r²SCAN + spin-orbit coupling predicts that tetragonal AgCu2AsS4 (space group I-42m, #121) (remark: The undoped crystal's own electrons and holes change the coefficient by 10 μV/K or more up to 10¹⁹ per cm³ at 600 K and up to 10²⁰ at 900 K, and the second set's often at heavier doping and lower temperature too. Those values hang on the gap, and on giving electrons and holes the same relaxation time. r2SCAN usually makes a gap too narrow. HSE06 gives these bands a gap of 1.21 eV) has a undoped Seebeck coefficient (300 K) of -391 μV/K, a undoped Seebeck coefficient (600 K) of -105 μV/K and a undoped Seebeck coefficient (900 K) of -17 μV/K.
r²SCAN + spin-orbit coupling predicts that BaSc2S4 (space group Pnma) has a undoped Seebeck coefficient (a, 900 K) of 264 μV/K, a undoped Seebeck coefficient (b, 900 K) of -588 μV/K and a undoped Seebeck coefficient (c, 900 K) of -261 μV/K.
r²SCAN + spin-orbit coupling gives tetragonal Ca4In2N (space group I4_1/amd, #141) (remark: The undoped crystal's own electrons and holes change the coefficient by 10 μV/K or more up to 10²⁰ per cm³ at 300 K, up to 10²¹ at 600 K and up to 10²¹ at 900 K, and the second set's often at heavier doping and lower temperature too. Those values hang on the overlap, and on giving electrons and holes the same relaxation time. r2SCAN can close a real gap. HSE06 gives these bands no gap) a undoped Seebeck coefficient (300 K) of 12 μV/K, a undoped Seebeck coefficient (600 K) of 22 μV/K and a undoped Seebeck coefficient (900 K) of 30 μV/K.
HSE06 + spin-orbit coupling gives orthorhombic Ag2GeSe2S (space group Cmc2_1, #36) a undoped Seebeck coefficient (a, 600 K) of -369 μV/K, a undoped Seebeck coefficient (a, 900 K) of -258 μV/K, a undoped Seebeck coefficient (b, 600 K) of -734 μV/K, a undoped Seebeck coefficient (b, 900 K) of -474 μV/K, a undoped Seebeck coefficient (c, 600 K) of -784 μV/K and a undoped Seebeck coefficient (c, 900 K) of -520 μV/K.
r²SCAN + spin-orbit coupling gives tetragonal K2PtBr4 (space group P4/mmm, #123) (remark: The undoped crystal's own electrons and holes change the coefficient by 10 μV/K or more up to 10¹⁸ per cm³ at 900 K, and the second set's often at heavier doping and lower temperature too. Those values hang on the gap, and on giving electrons and holes the same relaxation time. r2SCAN usually makes a gap too narrow. HSE06 gives these bands a gap of 2.53 eV) a undoped Seebeck coefficient (900 K) of -732 μV/K.
r²SCAN + spin-orbit coupling gives Y6NiBr10 (space group P-1) (remark: The undoped crystal's own electrons and holes change the coefficient by 10 μV/K or more up to 10¹⁹ per cm³ at 600 K and up to 10²⁰ at 900 K, and the second set's often at heavier doping and lower temperature too. Those values, of which some even have their sign reversed, hang on the gap, and on giving electrons and holes the same relaxation time. r2SCAN usually makes a gap too narrow. HSE06 gives these bands a gap of 0.86 eV) a undoped Seebeck coefficient (best conducting, 300 K) of -501 μV/K, a undoped Seebeck coefficient (best conducting, 600 K) of -301 μV/K, a undoped Seebeck coefficient (best conducting, 900 K) of -292 μV/K, a undoped Seebeck coefficient (second, 300 K) of -207 μV/K, a undoped Seebeck coefficient (second, 600 K) of -271 μV/K and a undoped Seebeck coefficient (second, 900 K) of -222 μV/K.
HSE06 + spin-orbit coupling gives SrCuSbTe3 (space group P21/m) a undoped Seebeck coefficient (best conducting, 600 K) of -298 μV/K, a undoped Seebeck coefficient (best conducting, 900 K) of -177 μV/K, a undoped Seebeck coefficient (second, 600 K) of -794 μV/K, a undoped Seebeck coefficient (second, 900 K) of -553 μV/K, a undoped Seebeck coefficient (third, 600 K) of -323 μV/K and a undoped Seebeck coefficient (third, 900 K) of -48 μV/K.
r²SCAN + spin-orbit coupling gives half-Heusler ThPtSn (remark: The undoped crystal's own electrons and holes change the coefficient by 10 μV/K or more up to 10¹⁸ per cm³ at 600 K and up to 10¹⁹ at 900 K, and the second set's often at heavier doping and lower temperature too. Those values hang on the gap, and on giving electrons and holes the same relaxation time. HSE06 gives these bands a gap of 0.95 eV) a undoped Seebeck coefficient (600 K) of -17 μV/K and a undoped Seebeck coefficient (900 K) of -4 μV/K.